First-principles data

Crystal	System	Theory	Remark	Spin moment change Δms of the FM slab on coating [μB per molecule]
clean nickel (111) surface	ordered monolayer of the phosphonic acid C12H27O3P (R-PO(OH)2 → RPO3H* + ½ H2, R = dodecyl), 4.81 molecules per nm², 1 per cell	r²SCAN+rVV10 on rev-vdW-DF2 geometries	not checked against measurements; uncertain by about 0.2 μB	0.0
clean cobalt (0001) surface	ordered monolayer of the sulfonic acid C6H6O3S (R-SO3H → RSO3* + ½ H2, R = phenyl), 3.81 molecules per nm², 2 per cell	rev-vdW-DF2	not checked against measurements; uncertain by about 0.2 μB	-0.1